Simulation summary

Compound & Space group & System & Functional & Result \\
\hline
ScCu2 & I4/mmm & - & PBEsol & mean surface energy of the equilibrium shape 1.648 J/m²; share of the equilibrium shape on its main form of face 30 %; flatness of the equilibrium shape 1; elongation of the equilibrium shape 1.14; sphericity of the equilibrium shape 0.94; formation energy of a 5 nm particle -0.063 eV per atom \\
Sc$_3$Mg$_3$Pd$_2$ & P4/mmm, No. 123 & - & r²SCAN & mean surface energy of the equilibrium shape 1.03 J/m²; share of the equilibrium shape on its main form of face 41 %; flatness of the equilibrium shape 1.33; elongation of the equilibrium shape 1; sphericity of the equilibrium shape 0.91; formation energy of a 5 nm particle -0.299 eV per atom \\
Ca9Sn3O2 & P4/mmm & - & r2SCAN+rVV10 & mean surface energy of the equilibrium shape 0.97 J/m²; share of the equilibrium shape on its main form of face 28 %; flatness of the equilibrium shape 1.07; elongation of the equilibrium shape 1; sphericity of the equilibrium shape 0.96; formation energy of a 5 nm particle -1.282 eV per atom \\
chalcopyrite MgSnAs$_2$ & - & - & LDA & mean surface energy of the equilibrium shape 0.73 J/m²; share of the equilibrium shape on its main form of face 30 %; flatness of the equilibrium shape 1; elongation of the equilibrium shape 1.02; sphericity of the equilibrium shape 0.96; formation energy of a 5 nm particle -0.124 eV per atom \\
Sr$_5$La$_5$CuNi$_4$O$_{20}$ & P1, No. 1 & face: (1 1 3) & r²SCAN & mean surface energy of the equilibrium shape 1.13 J/m²; share of the equilibrium shape on its main form of face 36 %; flatness of the equilibrium shape 1.321; elongation of the equilibrium shape 1.01; sphericity of the equilibrium shape 0.90; formation energy of a 5 nm particle -2.508 eV per atom \\
Sc$_2$MgHf & Pmm2, No. 25 & - & r2SCAN+rVV10 & mean surface energy of the equilibrium shape 1.42 J/m²; flatness of the equilibrium shape 1.02; elongation of the equilibrium shape 1.04; sphericity of the equilibrium shape 0.96; formation energy of a 5 nm particle 0.358 eV per atom \\
Cd$_4$ZnTe$_5$ & I-4, No. 82 & - & r2SCAN+rVV10 & mean surface energy of the equilibrium shape 0.38 J/m²; share of the equilibrium shape on its main form of face 67 %; flatness of the equilibrium shape 1; elongation of the equilibrium shape 1; sphericity of the equilibrium shape 0.90; formation energy of a 5 nm particle -0.412 eV per atom \\
CuAu-ordered GaAlAs2 & P-4m2 & - & r2SCAN+rVV10 & mean surface energy of the equilibrium shape 0.93 J/m²; share of the equilibrium shape on its main form of face 62 %; flatness of the equilibrium shape 1.01; elongation of the equilibrium shape 1; sphericity of the equilibrium shape 0.92; formation energy of a 5 nm particle -0.345 eV per atom \\
Zr$_5$N$_6$ & P6$_3$/mcm, No. 193 & - & r²SCAN & mean surface energy of the equilibrium shape 1.68 J/m²; share of the equilibrium shape on its main form of face 56 %; flatness of the equilibrium shape 1; elongation of the equilibrium shape 1.06; sphericity of the equilibrium shape 0.95; formation energy of a 5 nm particle -1.586 eV per atom \\
Ti$_5$VC$_6$ & C2/m, No. 12 & - & LDA & mean surface energy of the equilibrium shape 1.92 J/m²; flatness of the equilibrium shape 1; elongation of the equilibrium shape 1; sphericity of the equilibrium shape 0.81; formation energy of a 5 nm particle -0.707 eV per atom \\
Lu$_2$Ni$_2$GaGe$_3$ & Amm2, No. 38 & - & PBEsol & mean surface energy of the equilibrium shape 1.324 J/m²; flatness of the equilibrium shape 1.01; elongation of the equilibrium shape 1.21; sphericity of the equilibrium shape 0.94; formation energy of a 5 nm particle -0.503 eV per atom \\
Y$_5$Ir$_{19}$P$_{12}$ & P-62m, No. 189 & - & r²SCAN & mean surface energy of the equilibrium shape 1.461 J/m²; share of the equilibrium shape on its main form of face 36 %; flatness of the equilibrium shape 1.16; elongation of the equilibrium shape 1; sphericity of the equilibrium shape 0.96; formation energy of a 5 nm particle -0.714 eV per atom \\
RuNbO$_4$ & Cmmm, No. 65 & - & r²SCAN & mean surface energy of the equilibrium shape 1.14 J/m²; share of the equilibrium shape on its main form of face 27 %; flatness of the equilibrium shape 1.29; elongation of the equilibrium shape 1.01; sphericity of the equilibrium shape 0.92; formation energy of a 5 nm particle -1.930 eV per atom \\
pyrochlore Y$_2$Ti$_2$O$_7$ & - & - & r²SCAN & mean surface energy of the equilibrium shape 1.11 J/m²; flatness of the equilibrium shape 1; elongation of the equilibrium shape 1; sphericity of the equilibrium shape 0.90; formation energy of a 5 nm particle -3.539 eV per atom \\
CaZnIn & Pnma, No. 62 & - & r²SCAN & mean surface energy of the equilibrium shape 0.79 J/m²; share of the equilibrium shape on its main form of face 43 %; flatness of the equilibrium shape 1.089; elongation of the equilibrium shape 1.21; sphericity of the equilibrium shape 0.92; formation energy of a 5 nm particle -0.318 eV per atom \\
ε-Hf$_3$N$_2$ & - & face: (1 2 14) & r²SCAN & mean surface energy of the equilibrium shape 1.88 J/m²; share of the equilibrium shape on its main form of face 88.7 %; flatness of the equilibrium shape 1; elongation of the equilibrium shape 1.12; sphericity of the equilibrium shape 0.84; formation energy of a 5 nm particle -1.376 eV per atom \\
ErHgIn$_2$ & P4/mmm, No. 123 & - & r2SCAN+rVV10 & mean surface energy of the equilibrium shape 1.13 J/m²; flatness of the equilibrium shape 1; elongation of the equilibrium shape 1.01; sphericity of the equilibrium shape 0.97; formation energy of a 5 nm particle -0.300 eV per atom \\
Sc$_3$AsS & Pnma, No. 62 & - & r²SCAN & mean surface energy of the equilibrium shape 1.12 J/m²; share of the equilibrium shape on its main form of face 30 %; flatness of the equilibrium shape 1.075; elongation of the equilibrium shape 1; sphericity of the equilibrium shape 0.95; formation energy of a 5 nm particle -1.333 eV per atom \\
CuNbO3F & P-1 & - & r²SCAN & mean surface energy of the equilibrium shape 0.64 J/m²; share of the equilibrium shape on its main form of face 25 %; flatness of the equilibrium shape 1.354; elongation of the equilibrium shape 1.31; sphericity of the equilibrium shape 0.87; formation energy of a 5 nm particle -2.201 eV per atom \\
Na$_2$MnO$_3$ & C2/m, No. 12 & face: (0 0 1) & r2SCAN+rVV10 & mean surface energy of the equilibrium shape 0.901 J/m²; share of the equilibrium shape on its main form of face 64 %; flatness of the equilibrium shape 1.01; elongation of the equilibrium shape 1.07; sphericity of the equilibrium shape 0.82; formation energy of a 5 nm particle -1.958 eV per atom \\
LaAuTl$_2$ & Cmcm, No. 63 & - & r2SCAN+rVV10 & mean surface energy of the equilibrium shape 0.848 J/m²; share of the equilibrium shape on its main form of face 32 %; flatness of the equilibrium shape 1.14; elongation of the equilibrium shape 1.14; sphericity of the equilibrium shape 0.95; formation energy of a 5 nm particle -0.325 eV per atom \\
titanite-type CaAlTaO$_5$ & - & - & PBEsol & mean surface energy of the equilibrium shape 1.08 J/m²; share of the equilibrium shape on its main form of face 41 %; flatness of the equilibrium shape 1.14; elongation of the equilibrium shape 1.13; sphericity of the equilibrium shape 0.90; formation energy of a 5 nm particle -2.982 eV per atom \\
L12 MnPt$_3$ & Pm-3m, No. 221 & - & r²SCAN & mean surface energy of the equilibrium shape 1.91 J/m²; share of the equilibrium shape on its main form of face 56 %; flatness of the equilibrium shape 1; elongation of the equilibrium shape 1; sphericity of the equilibrium shape 0.94; formation energy of a 5 nm particle -0.287 eV per atom \\
MgIn$_2$Te$_4$ & I-4, No. 82 & - & r2SCAN+rVV10 & mean surface energy of the equilibrium shape 0.51 J/m²; share of the equilibrium shape on its main form of face 37 %; flatness of the equilibrium shape 1; elongation of the equilibrium shape 1.06; sphericity of the equilibrium shape 0.959; formation energy of a 5 nm particle -0.467 eV per atom \\